Calculated properties

1. calcium palladium zinc antimonide Ca<sub>2</sub>Pd<sub>4</sub>ZnSb<sub>3</sub> (P-4m2): DFT (r2SCAN) reflectance trough wavelength 420 nm, R at the reflectance dip 30 %
2. DyRh4B4 (P42/nmc): DFT (r2SCAN) reflectance trough wavelength 500 nm, R at the reflectance dip 48 %
3. barium yttrium sulfide Ba<sub>2</sub>YS<sub>3</sub> (P-3m1): r²SCAN+rVV10 reflectance trough wavelength 630 nm, R at the reflectance dip 2 %
4. La2ScPt4Si3 (P-4m2): DFT (r2SCAN) reflectance trough wavelength 390 nm, R at the reflectance dip 34 %